clean Cu(111) surface, reaction Co(CO)3(NO) → O* + C3CoNO3*, 0.88 nm² cell, gas at 10 Pa / transition-state theory on rev-vdW-DF2//r2SCAN+rVV10 (remark: this method missed its lab check on sticking probabilities; the product can fall back, so it assumes a further step that takes 1 s; with estimated vibrations) / log10 of the net rate per site in s⁻¹ at 150 °C, for this reaction in the absence of competing ones -3.6 / log10 of the net rate per site in s⁻¹ at 250 °C, for this reaction in the absence of competing ones -3.0 / log10 of the net rate per site in s⁻¹ at 350 °C, for this reaction in the absence of competing ones -3.7 / log10 of the net rate per site in s⁻¹ at 450 °C, for this reaction in the absence of competing ones -4.9
transition state in the aqueous oxidation of the Ge-H bond of Ge(SiH3)3-H (a cluster model of SiGe) by HO2⁻, 3 further explicit waters, etchant at 1 mol/L, one-step oxidation; at this point: Ge-O forms, H-O forms, Ge-H breaks and O-O breaks / ωB97M-V/SMD//B3LYP-D4 (remark: probably too high, as this functional overestimates saddles with a long O-O bond) / Wiberg bond index of the Ge–H bond to the leaving group 0.60 / net atomic charge of the germanium centre from intrinsic atomic orbitals -0.13 e / leaving H atom charge (IAO) 0.11 e / WBI(Ge–O, forming) 0.18
amorphous Ga2O3, Ga atom (bonded to 4 O; 2.57 Å from the defect) at interstitial H (charge -1; as H on metal; nearest metals Ga at 1.6 Å, Ga at 2.4 Å, Ga at 2.6 Å, Ga at 2.9 Å and Ga at 2.9 Å) / LAK on r2SCAN geometries (remark: such values missed their lab check; a learned potential made the glass; the structure isn't a minimum in HSE06; usually not the lowest form at this charge) / NQCC C_Q for Ga-71 21.5 MHz
Pd adatom on the Pd-terminated (10-11) surface of Fe2P-type Pd2Si, ideal cut, lowest-energy termination / r2SCAN meta-GGA (remark: not checked against measurements; the vibrations may not be converged with the k-points; the crystal distorts easily, so it may depend on the cell; may be far off, as the crystal is nearly unstable; the path runs obliquely to this direction) / ν_0 across [010] from the Vineyard formula 1.1 THz
YSn2 [No. 63], r2SCAN structure, axes c < a < b / r2SCAN + Boltzmann transport with a constant mean free path (remark: this method missed its lab check; the mean Hall coefficient's sign depends on the scattering that is assumed; the bands' parts of the mean Hall coefficient nearly cancel, so unequal scattering could change even its sign) / 295 K ordinary Hall coeff. (low field, B along a, − for electrons, + for holes) 0.514 ×10⁻¹⁰ m³/C / initial slope dρ_H/dB of the ordinary Hall resistivity for B ∥ b at 295 K (negative if electron-like) 0.473 ×10⁻¹⁰ m³/C / 295 K low-field ordinary Hall coefficient (B along c, electrons negative, holes positive) 0.606 ×10⁻¹⁰ m³/C / direction-averaged ordinary low-field Hall coefficient R_H at 295 K (negative for electrons) 0.531 ×10⁻¹⁰ m³/C
WAl12 [No. 204], r2SCAN structure / LAK + Boltzmann transport with a constant mean free path (remark: the same calculation in r2SCAN missed its lab check) / ordinary Hall coefficient R_0 in the weak-field limit at 295 K (negative for electron-like carriers) -5.68 ×10⁻¹⁰ m³/C
amorphous InGaZnO4, O atom (bonded to 1 In, 1 Ga and 1 Zn; 3.71 Å from the defect) at interstitial H (charge +1; as a hydroxyl; nearest metals Ga at 2.3 Å, Zn at 2.4 Å, Zn at 2.6 Å, In at 2.8 Å and In at 2.8 Å) / r2SCAN meta-GGA (remark: not checked against measurements; a learned potential made the glass; includes a lasting rearrangement of the glass; without the cell's charged background, about 0.2 eV higher per unit of positive charge; with the core hole its sign may differ) / initial-state O 1s core-level shift (CLS) from the mean O binding energy in the defect-free film -0.29 eV / O 1s BE shift (initial state only, same atom, defective minus pristine) -0.33 eV
α-tungsten monoboride [No. 141], r2SCAN structure / r2SCAN + SOC + Boltzmann transport with a constant mean free path (remark: not checked against measurements) / orbital magnetoresistance with the field perpendicular to the current (three-axis average, field × mean free path = 100 T nm) 0.84 % / orbital magnetoresistance with the field perpendicular to the current (three-axis average, field × mean free path = 1000 T nm) 33 % / longitudinal Lorentz-force magnetoresistance Δρ/ρ_0 (three-axis mean, B × mean free path = 100 T nm) 0.54 % / longitudinal Lorentz-force magnetoresistance Δρ/ρ_0 (three-axis mean, B × mean free path = 1000 T nm) 17 %
two-atom system of uncharged N and Sr in free space, lowest electronic state found, relative to the separate atoms / scalar-relativistic PBE0 (remark: not checked against measurements) / pair potential V(r) at r = 0.15 Å 8886.4 eV / pair potential V(r) at r = 0.2 Å 5169.3 eV / pair potential V(r) at r = 0.25 Å 3349.0 eV / pair potential V(r) at r = 0.3 Å 2232.7 eV / pair potential V(r) at r = 0.35 Å 1527.6 eV / pair potential V(r) at r = 0.4 Å 1076.4 eV
amorphous SiO2 with 4.1 OH per nm², tetrakis(dimethylamido)molybdenum adsorbed, 1.45 nm² cell / ωB97M-V//r2SCAN+rVV10 (remark: not checked against measurements; one patch of a glass that a learned potential made; the slab has a lower form) / molecular adsorption energy, E(surface + molecule) − E(surface) − E(molecule) -1.30 eV
Li2AuIn [F-43m] / r2SCAN + Boltzmann transport with electron-phonon scattering (remark: this method missed its lab check) / intrinsic (phonon-limited) resistivity ρ at 295 K 8.94 μΩ-cm / electron mean free path λ at 295 K, from the ρλ product and the phonon-limited resistivity 11.0 nm
dissociation of an isolated MoHF molecule into MoH and F⁻ upon capture of a free electron / r2SCAN-D4//ωB97X-D3(BJ) (remark: not checked against measurements) / thermochemical threshold E_th(0 K) 1.77 eV
bare W(110) surface, ordered monolayer of the carboxylic acid C12H24O2 (R-COOH → RCOO* + ½ H2, R = undecyl) / BEEF-vdW on rev-vdW-DF2 geometries (remark: this kind of calculation missed its lab check; at one density or more, a carboxylate has bent over, and binds through its carbon too) / most stable coverage by energy per molecule (among 3.54, 4.04 and 4.72) 4.72 molecules/nm²
freestanding HfO2 membrane with (101) faces and 4 cation layers, derived from the polar oIII polymorph (Pca2_1), polar axis c, 1×2 cell, with 1 × (O²⁻ added on the positive face and O²⁻ taken off on the negative face) per 73 Å² cell / r2SCAN+rVV10 (remark: not checked against measurements; it may have no barrier to the lower form; only metastable) / average net cation charge from Bader analysis in cation layer 1, counted from the face with positive bound charge 2.56 e / average net cation charge from Bader analysis in cation layer 2, counted from the face with positive bound charge 2.63 e / average net cation charge from Bader analysis in cation layer 3, counted from the face with positive bound charge 2.65 e / average net cation charge from Bader analysis in cation layer 4, counted from the face with positive bound charge 2.59 e
amorphous Ga-Zn mixed oxide with a molar Ga-to-Zn ratio of 1:5, Zn atom (neighbours O at 1.83, 1.90 and 2.03 Å; H at 1.68 Å; nearest metal Zn at 2.71 Å; 1.68 Å from the defect) at interstitial H (charge 0; as H on metal; nearest metals Zn at 1.7 Å, Zn at 1.8 Å, Zn at 3.0 Å, Zn at 3.1 Å and Zn at 3.3 Å) / r2SCAN meta-GGA (remark: a learned potential made the glass; the isotropic part lacks core polarization; this form is never the stable one in HSE06) / zinc-67 isotropic hyperfine constant -64.0 MHz / ⁶⁷Zn hyperfine principal value (smallest in magnitude) -51.0 MHz / ⁶⁷Zn hyperfine principal value (intermediate in magnitude) -57.0 MHz / ⁶⁷Zn HFC tensor principal value of greatest magnitude -85.0 MHz
gaseous PdCl, name: palladium monochloride / binary-encounter-Bethe (BEB) theory on Hartree-Fock orbitals with an ωB97M-V threshold (remark: not checked against measurements; Hartree-Fock's electronic state may differ from DFT's) / total EI cross section (70 eV) 9.13 Å² / total EI cross section (100 eV) 8.88 Å² / total EI cross section (200 eV) 7.16 Å² / total EI cross section (500 eV) 4.30 Å² / total EI cross section (1000 eV) 2.63 Å²
3C-SiC [F-43m], Cd on C's site, charge +4 / HSE06 hybrid DFT (remark: from a small supercell, whose images affect the defect strongly; rough, as an atom is too loosely held to be harmonic) / diagonal element of the isotropic on-site force-constant matrix of Cd 10.0 eV/Å²
TiBe [Pm-3m], r2SCAN structure / PBEsol + Boltzmann transport with a constant mean free path (remark: not checked against measurements) / orbital magnetoresistance with the field perpendicular to the current (three-axis average, field × mean free path = 100 T nm) 2.1 % / orbital magnetoresistance with the field perpendicular to the current (three-axis average, field × mean free path = 1000 T nm) 92 % / longitudinal Lorentz-force magnetoresistance Δρ/ρ_0 (three-axis mean, B × mean free path = 100 T nm) 1.5 % / longitudinal Lorentz-force magnetoresistance Δρ/ρ_0 (three-axis mean, B × mean free path = 1000 T nm) 24 %
two-atom system of uncharged F and Cd in free space, lowest electronic state found / scalar-relativistic r2SCAN / ΔE from the lowest to the next-lowest electronic configuration found at R = 0.6 Å 0.91 eV / ΔE from the lowest to the next-lowest electronic configuration found at R = 0.7 Å 0.51 eV / ΔE from the lowest to the next-lowest electronic configuration found at R = 0.8 Å 0.65 eV / ΔE from the lowest to the next-lowest electronic configuration found at R = 0.9 Å 0.79 eV / ΔE from the lowest to the next-lowest electronic configuration found at R = 1 Å 0.35 eV
Rh [Fm-3m], Zn on Rh's site next to a vacancy of Rh, in the lowest form on its migration path / DFT (PBEsol) (remark: a rival form or path lies close; this method missed its lab check) / lowest principal value of the force dipole tensor (positive when it dilates the crystal) -9.0 eV / median of the three elastic dipole tensor eigenvalues (positive when the crystal tends to expand) -8.6 eV / largest principal value of the elastic dipole tensor (positive for lattice expansion) -8.2 eV
C dangling-bond center (C occupying an outermost-layer Si site, three back bonds to C) near the interface in model 4 of SiO2 on the (0001) and (000-1) faces of 4H-SiC, 0.9 Å into the 4H-SiC from interface 1, the Si face, (0001), of 4H-SiC against SiO2, total charge 0, reaction: C-H → bare C + H in a nearby bond / HSE06 hybrid DFT (remark: one path at one site in one model; the products have a lower arrangement; this method missed its lab check) / reverse energy barrier 1.03 eV / reaction energy 3.63 eV
clean Si(100)-p(2×2) with buckled dimers, surface Si atom (bonded to 3 Si, and to C of the adsorbate; 0.3 Å below the adsorbate-free surface's top heavy atom; one of 4 alike) beside intact adsorbed benzene, coverage 0.85 per nm² / r2SCAN+rVV10 / minimum Si–Si bond length 2.31 angstrom / longest Si-Si bond distance 2.40 angstrom / length of the Si-C bond to the adsorbed species 1.97 angstrom
breakdown of CHCHCHC already adsorbed on ruthenium (10-11) into CHCHC* and CH* / RPBE//rev-vdW-DF2 (remark: not checked against measurements) / ΔE of reaction with adsorbates at infinite separation -0.47 eV
ALD surface step HI* + Cl* → HCl* + I* on Mo(110) with 8.9 nm⁻² of preadsorbed Cl, 1.12 nm² cell / harmonic transition-state theory on rev-vdW-DF2 (remark: this method missed its lab check on clean surfaces' barriers; the layer rearranges into a higher form than its reference, and a lower one may exist) / log10 of the site-normalized backward rate constant in s⁻¹ at unit coverages, 300 °C 3.9
YF3 (010) surface, reaction Y* + 3 F* + 3 CH3OH(g) → Y vacancy + Y(OCH3)3(g) + 3 HF(g) at a top Y atom (originally bonded to 8 F), 1.66 nm² cell / r2SCAN+rVV10 (remark: this method missed its lab check on which materials etch) / total reaction energy per atom removed 8.34 eV
bare β-Si3N4(0001) slab, etch step CH3F(g) → CH3 (on 1 N) + F (on 1 Si) (CH3F breaking its C-F bond), 1.50 nm² cell / rev-vdW-DF2//r2SCAN+rVV10 (remark: not checked against measurements; the surface is metastable, as it has a lower form) / binding energy of the reactant to the surface (negative if bound) -1.01 eV / reaction energy ΔE_r (product relative to isolated reactants) -4.19 eV
the gas-phase reaction Al(C2H5)2(EtCp) → Al(EtCp) + CH3CH2CH2CH3 / ωB97M-V//PBE0-D3(BJ) (remark: not checked against measurements) / molar enthalpy of reaction at 298 K 18.8 kJ/mol
8-formula-unit CaTiO3 perovskite supercell with 4 Hf substituted for Ti, one quasi-random cell, stress-free, space group P1, pseudocubic axes a ≤ b ≤ c, single domain at 0 K and fixed strain / r2SCAN+rVV10 with PBEsol's Born charges and ε∞ (remark: this method missed its lab check; the cell is polar, so this may be a frozen ferroelectric's response; r2SCAN+rVV10 overestimates undoped CaTiO3's permittivity) / lowest principal value of the static dielectric constant κ 35.3 / second-largest principal static dielectric constant 41.8 / static dielectric constant κ along the highest-permittivity principal axis 52.2
the (210) twin boundary in C54 TiSi2, with a the shortest axis and c the longest / LAK + Landauer transport (remark: the same calculation in r2SCAN missed its lab check on pure metals' clean boundaries) / Sharvin-corrected specific resistance 2.21 fΩ m² / mean electron reflection probability 59.7 % / Landauer conductance per unit cross-sectional area 0.2696 ×10¹⁵ S/m²
two-atom system of uncharged He and N in free space, lowest electronic state found, relative to the separate atoms / scalar-relativistic PBE0 (remark: not checked against measurements) / pair potential V(r) at r = 1.2 Å 3.385 eV / pair potential V(r) at r = 1.3 Å 3.185 eV / pair potential V(r) at r = 1.4 Å 2.264 eV / pair potential V(r) at r = 1.5 Å 1.597 eV / pair potential V(r) at r = 1.6 Å 1.119 eV / pair potential V(r) at r = 1.8 Å 0.537 eV
aluminum nitride, silicon substituting for nitrogen, charge -1, no free-carrier scattering, averaged over directions / PBEsol (partly with r2SCAN force constants) + T-matrix and Boltzmann transport (remark: the same calculation in r2SCAN missed its lab check on dopants that give free carriers; the defect's scattering is probably a little low; the change in the bonds probably reaches beyond the atoms calculated) / defect concentration for a 10% reduction in lattice thermal conductivity at 300 K 3.4e+18 per cm³ / defect concentration for a 50% reduction in lattice thermal conductivity at 300 K 5.4e+19 per cm³
W native oxide, modeled as a-WO3 with 4.1 OH/nm², bis(acetylacetonato)dicarbonylruthenium adsorbed, 1.46 nm² cell, gas at 10 Pa / transition-state theory on HSE06-D3(BJ)//r2SCAN+rVV10 (remark: not checked against measurements; one patch of a glass that a learned potential made) / base-10 logarithm of the equilibrium fractional coverage of the intact adsorbate at 250 °C, without reactions -5.1